Calculated properties

r²SCAN gives the (101) surface of WPt3Cu2 (space group P4/mmm) (8.0 Å film) a surface formation energy of 2.16 J/m^2.

OFR2 predicts that the point defect V_Au[0] in ZrRhPdAu (space group #47) (32-atom cell, μ_i = μ_i(pure element)) (remark: doubtful: it includes the strain energy of another functional's geometry) has an energy of formation of 1.92 eV.

r²SCAN gives a neutral Mn-on-P antisite (site 1 of 3) in La2MnIr3P4 (space group P-4m2) (30-atom cell) a density of states within about 0.4 eV of the Fermi energy of 0.461 states/eV per atom, a spin polarisation near the Fermi level of 7.21 %, a net magnetic moment of the simulation cell (spin only) of 13.39 Bohr magnetons and a highest spin magnetic moment among all atomic sites of 3.587 Bohr magnetons.

HSE predicts that NiAgSe3 (space group #12) has a density of states within about 0.2 eV of the Fermi energy of 0.271 states/eV per atom.

MACE-MPA-0 (machine-learned potential) predicts that V2Ru2Ga (space group Cmcm) has a cell volume per atom of 13.7 Å³/atom.

HSE gives a (11-20) slab of Cs2PdTeO6 (space group #164) (12.8 Å slab) a conduction band minimum below the vacuum level of 3.60 eV.

HSE predicts that a (010) slab of CdHg4SSe4 (space group #44) (8.6 Å slab) (remark: doubtful: it includes the strain energy of another functional's geometry) has a surface formation energy of 0.18 J/m^2.

HSE gives the point defect In_Si in Mg2SiO4 (space group #164) (substituted fraction x = 1/6) a calculated widest DOS gap near the Fermi level E_F of 5.021 eV, a calculated electronic gap between occupied and empty levels of 0.720 eV, a net magnetic moment of the simulation cell (spin only) of 1 Bohr magnetons and a highest spin magnetic moment among all atomic sites of 0.268 Bohr magnetons. Measurements on undoped Mg2SiO4 (forsterite, Pnma) find a band gap of 7.8 eV.

GGA-PBEsol predicts that V3Mo3Al (space group #2) has a cell volume per atom of 14.2 Å³/atom.

GGA-PBEsol predicts that the (11-20) surface of Cd4ZnSe2Te3 (space group R3m) (4.4 Å film) has a conduction band minimum below the vacuum level of 3.53 eV.

r²SCAN gives the point defect V_Co[0] in Sc6RuCo (space group #139) (32-atom simulation cell) (remark: doubtful) a net magnetic moment of the simulation cell (spin only) of 10.1 Bohr magnetons.

GGA-PBEsol predicts that a (101) slab of LaRu2P2 (space group #139) (3.8 Å slab) has a mean nearest-neighbour (NN) spacing of 2.409 angstrom, an extent of the slab's atomic coordinates along the surface normal of 2.416 angstrom and a shortest interatomic distance of 2.252 angstrom.

r²SCAN predicts that Hf3Ti2Sb3 (space group #193) has a density of states within about 0.4 eV of the Fermi energy of 0.777 states/eV per atom.

r2SCAN+SOC gives the point defect Sb_Ta in TaRe3S4Te4 (space group #160) (substituted fraction x = 1/4) a density of states within about 0.4 eV of the Fermi energy of 0.383 states/eV per atom.

AM05 predicts that Sc6Pb2S (space group #164) has a calculated VBM–CBM gap of 0.00 eV.

r²SCAN gives CsKMgSnS4 (space group #23) a cell volume per atom of 27.9 Å³/atom.